DFT results

## HfSiO4 (I41/amd), +2% biaxial strain in the (110) plane, other dimensions held
PBEsol results
calculated VBM–CBM gap: 5.14 eV
lab value: unstrained HfSiO4 (amorphous): band gap 6.0 eV